Au3In4 (Cmmm) by DFT (PBEsol) -> formation energy from the elements -0.1 eV/atom